Computed values

α-cristobalite SiO2(101) surface with a single-silanol density of 4.9 nm⁻², reaction O-WF5* + GeH4 → O-WHF4* + GeH3F (ligand swap with a co-reactant; following O-H* + WF6 → O-WF5* + HF; the grafted W is bonded to one O of the surface), 1.63 nm² surface cell; rev-vdW-DF2//r2SCAN+rVV10 (remark: not checked against measurements); precursor-state adsorption energy before reaction (negative = bound) -0.23 eV; reaction energy with both reactants and products at infinite separation 1.26 eV; energy of the separated products relative to the separated reactants, at the best site found 1.23 eV; product-complex energy relative to the separated reactants (products adsorbed, not yet desorbed) 0.66 eV; ΔE_des of the gaseous product 0.60 eV
InGaZnO4 with an amorphous structure, In atom (bonded to 5 O; to 6 O without the defect; 2.75 Å from the defect) at an O vacancy holding one H (charge -1; as H on metal; the missing O was bonded to 1 In and 3 Ga; nearest metals Ga at 2.0 Å, Ga at 2.2 Å, Ga at 2.5 Å, In at 2.5 Å and In at 2.9 Å); r²SCAN (remark: such values missed their lab check, which had only other elements; a learned potential made the glass; metals trap two of the electrons, and in HSE06 such forms are almost never as stable as charge +1); ¹¹⁵In NMR quadrupolar coupling parameter C_Q 309 MHz; EFG asymmetry parameter η 0.55
gaseous InMe3(PMe3), name: trimethyl(trimethylphosphine)indium; B2GP-PLYP-D3(BJ)//ωB97X-D3(BJ) (remark: not checked against measurements; the ion is at best metastable; a dipole-bound anion wouldn't show in this basis); EA (adiabatic, anion made up of loosely associated fragments) -0.38 eV
amorphous indium gallium zinc oxide with an atomic ratio of In:Ga:Zn = 5:1:3, O atom (bonded to 3 In; 3.31 Å from the defect) at an O vacancy holding one H (charge +1; as H on metal; the missing O was bonded to 3 In and 1 Zn; nearest metals In at 2.0 Å, In at 2.4 Å, In at 2.5 Å, Zn at 2.9 Å and In at 3.4 Å); r²SCAN (remark: not checked against measurements; a learned potential made the glass; the structure isn't a minimum in HSE06; without the cell's charged background, about 0.2 eV higher per unit of positive charge; with the core hole its sign may differ); initial-state contribution to the O 1s binding energy shift from the average over O atoms in the defect-free film -0.27 eV; defect-induced initial-state shift in the O 1s binding energy of the same atom 0.10 eV
clean Ru(0001), HfCl4 adsorbed on a full inhibitor layer of aniline (bound by aniline → C6H6N* + ½ H2; 1.9 per nm²), less one molecule per cell,, 1.57 nm² supercell; r2SCAN+rVV10; nearest-neighbor distance from the molecule's Cl to surface Ru 2.49 angstrom; shortest hafnium–nitrogen distance, from the molecule to an inhibitor 2.18 angstrom; nearest-neighbor distance from the molecule's Hf to surface Ru 2.62 angstrom; Δz of the precursor's Hf from the undisturbed layer's top heavy atom, positive above it 0.2 angstrom; Bader charge of the adsorbate -0.28 e
amorphous Al2O3 with 7.2 OH per nm², reaction [C5H7O2]* + Mo(cht)(CO)3 → [C5H7O2]Mo(cht)(CO)2* + CO (Mo(cht)(CO)3 = tricarbonyl(cycloheptatriene)molybdenum) at a full inhibitor layer of acetylacetone (enol) (bound by Hacac + OH* → C5H7O2* + H2O; 3.6 per nm²), 1.11 nm² cell, gas at 10 Pa; transition-state theory on r2SCAN+rVV10 (remark: not checked against measurements; one patch of a glass that a learned potential made; the separated products may be too high; the slab has a lower form; with estimated vibrations); EA (Arrhenius) for volatile product desorption at 250 °C 0.48 eV; log10 of the pre-exponential factor for product desorption in s⁻¹ at 250 °C 14.4; log10(k_des/s⁻¹) of the gaseous product at 250 °C 9.8
otherwise bare anatase TiO2(101) slab carrying 0.9 adsorbed HF per nm², 1.16 nm² surface cell; r2SCAN+rVV10; ΔV_vac relative to the unmodified surface, referenced to the bulk-like potential in the slab interior 0.10 eV
non-crystalline HfO2 layer over a non-crystalline Al2O3 underlayer, Hf atom (bonded to 6 O at 1.99 to 2.63 Å; 2.1 Å from the defect's centre; 2.8 Å into the amorphous HfO2 from the interface) at an O vacancy (charge 0; 1.7 Å into the amorphous HfO2 from the interface) in a stack; HSE (remark: one small model of the interface); ground-state Hf partial charge from intrinsic atomic orbitals 1.43 e
m-HfO2, Sn–C defect pair (Sn_Hf–C_O), charge +4, at a 3-fold site of O, C1 symmetry, local vibrational mode: the 3rd highest of 3, mostly of atoms other than the defect's C; PBEsol at r2SCAN's lattice (remark: its lab check passed, but had no case like this); harmonic wavenumber 1065 cm⁻¹
S substituting for Al at the Σ5 (210)[001] symmetric tilt grain boundary in CsCl-type RuAl, substituting for Al 0.2 Å from the boundary plane, one solute atom per 1.19 nm²; r²SCAN (remark: not checked against measurements); energy change on moving the solute from a substitutional site in bulk RuAl to the segregation site -0.34 eV
a shorted capacitor of tetragonal (P4mm) KNbO3 (001) between Ag(001) electrodes, 17 cation planes thick, ending in NbO2, fcc Ag strained to fit the film, abrupt single-domain model, polarity named as it started; TASK on r2SCAN+rVV10 geometries (remark: not checked against measurements; the film lost most of its polarization as it relaxed; sensitive to the k-mesh; carriers spilled into the film in r2SCAN+rVV10, so barriers and fields reflect a pinned band edge, not the interface; rough, as the potential in the film isn't linear); out-of-plane electric field Ez inside the film (negative if antiparallel to P) 0.2 MV/cm
Ru in place of one N atom in the top plane of the N-terminated ε-TaN(10-11) surface; RPBE on rescaled rev-vdW-DF2 geometries (remark: the same calculation in rev-vdW-DF2 missed its lab check on pure metals); substitution energy (Ru taken from solid Ru, N returned to gaseous NH3 minus 3/2 H2) 1.69 eV; E_segr from a like site at 4.8 Å depth to this site (negative if exothermic) -4.39 eV
MeOH adsorbed on hydroxylated bixbyite In2O3(111), with 3.4 bridging OH per nm², not dissociated, surface concentration 0.56E14 cm-2; ωB97M-V//r2SCAN+rVV10 (remark: not checked against measurements); adsorption energy, defined as E(adsorbate/surface) − E(surface) − E(free adsorbate) -1.15 eV
Si(110) with a full monolayer of H in on-top sites, band of the antisymmetric deformation of CH3 bonded to Si (6 modes per cell) at the reacting site after the step Si-H* + SiMe3(NMe2) → Si-SiMe3* + HNMe2, cell area 1.3 nm²; GGA-PBEsol (remark: not checked against measurements; the product may have lower forms); integrated IR absorption intensity per cell, polarised along the surface normal 3.6 km/mol
Al0.75Sc0.25N:B (8.33 cat%), layered hexagonal structure with the layers fixed flat, pinned to the wurtzite polymorph's (0001) surface mesh, biaxial in-plane strain of -1%, cation disorder from a single Al32Sc12B4N48 SQS; GGA-PBEsol (remark: not checked against measurements); lattice parameter a 3.179 angstrom; c-axis length 4.587 angstrom
MgO (100) surface, no adsorbates, reaction Mg* + Al(CH3)3(g) → [1 Al in Mg's place, with 1 CH3 adsorbed]* + Mg(CH3)2(g) at a top Mg atom (originally bonded to 5 O), 1.41 nm² surface cell; HSE06-D3(BJ)//r2SCAN+rVV10 (remark: not checked against measurements); reaction energy of the conversion 1.12 eV
clean Mo(110), ordered monolayer of the phosphonic acid C12H11O3P (R-PO(OH)2 → RPO3H* + ½ H2, R = biphenyl-4-yl), 3.58 molecules/nm², 1 per cell; r2SCAN+rVV10 on rev-vdW-DF2 geometries (remark: this kind of calculation missed its lab check; such changes were mostly too negative); Φ_coated − Φ_uncoated -1.96 eV
Au2Be in I4/mmm; GGA-PBEsol (remark: not checked against measurements); aa component of the squared intraband plasma frequency, (ħω_p,aa)² 72.7 eV²; c-axis Drude plasma energy squared 72.5 eV²
Cu self-diffusion along the Σ13 (320)[001] symmetric tilt grain boundary in fcc Cu; r²SCAN (remark: this method missed its lab check; may depend on the cell's width); v_Cu migration energy, [2-30] direction 0.58 eV; Em(Cu_i) along [2-30], self-interstitial 1.25 eV
clean W(110), ordered monolayer of the amine C6H7N (R-NH2 → RNH2*, R = phenyl), 4.72 molecules/nm², 2 per cell; optB88-vdW on rev-vdW-DF2 geometries (remark: not checked against measurements; noisy by about 0.05 eV); surface work function prior to functionalisation 5.06 eV
BN in F-43m, C-for-B substitution (C_B), charge-state-specific ground-state geometry; HSE (remark: not checked against measurements); (-/+) thermodynamic transition level above the valence band edge 5.21 eV; pressure coefficient of ε(+1/-1) − EV 15 meV/GPa; pressure dependence of the (+1/-1) level depth below EC, d(EC − ET)/dP -11 meV/GPa
Ge–H bond cleavage by F⁻ in the germanium cluster model GeH(GeH3)(OH)–H in aqueous solution, 3 additional explicit H₂O, etchant at 1 mol L⁻¹, associative reaction path; ωB97M-V/C-PCM//B3LYP-D4 (remark: this method missed its lab check; rough, as its top isn't a saddle; ωB97M-V's barriers for Ge and SiGe are far above those from measured etch rates); Gibbs free energy of activation ΔG‡ at 25 °C for the greatest climb from the reactants or any previously reached minimum 140.7 kJ/mol; log10 of the reaction rate per bond in 1/s from the Eyring equation at 25 °C with 1 M etchant -11.9
amorphous indium gallium zinc oxide with an atomic ratio of In:Ga:Zn = 3:1:2, O atom (bonded to 2 In and 1 Zn; 3.11 Å from the defect) at interstitial H (charge +1; as a hydroxyl; nearest metals Zn at 2.4 Å, In at 2.5 Å, In at 2.7 Å, Ga at 3.0 Å and In at 3.0 Å); LAK on r2SCAN geometries (remark: such values missed their lab check; a learned potential made the glass); ¹⁷O quadrupolar coupling constant C_Q 4.25 MHz
CuAu-ordered GaAlAs2 in P-4m2, Cl on As's site, an ordered alloy; G0W0 from r2SCAN + r2SCAN relaxation energies (remark: a charge may not be stable; not converged with the cell's size; not checked against measurements); (-/0) thermodynamic transition level above the valence band edge 2.00 eV